Computed values

Task: estimate the r2SCAN+rVV10//rev-vdW-DF2 result for Cu(CH₃) adsorbed on Al/Cu-terminated θ-CuAl₂(101) (remark: the same calculation in rev-vdW-DF2 missed its lab check).
Answer: reaction energy of formation from solid copper, gaseous CH₄ and gaseous H₂ 0.39 eV